Simulation summary

Compound  Space group  Theory  Result
AgYSe2  P3m1  PBE  formation energy per atom -1.1 eV atom⁻¹
tetragonal ordered AlAs0.5Sb0.5  P-4m2  revPBE  elastic-constant Debye temperature TD 324.3 K